At the DFT-r2SCAN level, zinc interstitial at the Sb-core 30-degree Shockley partial in gallium antimonide (GaSb) in F-43m (Burgers vector 1/6⟨112⟩, line along ⟨110⟩, glide plane (111), core structure: glide set, with its core atoms paired along the line, one defect per 17.3 Å of line) shows a shortest bond length of Zn at the dislocation core in the 0 charge state of 2.52 angstrom, a Löwdin charge on Zn at the dislocation core in charge state 0 of 1.10 e, a lowest-energy site to core center distance (q = 0) of 1.3 angstrom and a ΔV/V (Voronoi) of its most favorable site in the clean core (q = 0) of 3.4 %.